First-principles data

| Compound | Symmetry | Functional | B_0 [GPa] |
|---|---|---|---|
| Cu2InTi2 | P4/mbm | DFT-r2SCAN | 128 |